{"compound": "[MoO(C₅H₇O₂)(OH)₂(H₂O)](aq)", "system": "distorted octahedral, doublet, ligand bound by 2 carbonyl O; ligand, in any protonation state: acetylacetonate", "method": "ωB97M-V/SMD//B3LYP-D4 with no outer waters", "WBO(Mo–O, ligand carbonyl)": 0.43, "Wiberg index of the molybdenum–oxo bond": 1.86, "Wiberg bond index (WBI) between Mo and the hydroxo ligand": 0.73, "Mo–OH₂ bond order (Wiberg)": 0.13}